DFT results

Q: What does r²SCAN give for orthorhombic CuMg2AlS4 in Pmn21, #31?
A: The bulk modulus is 70 GPa.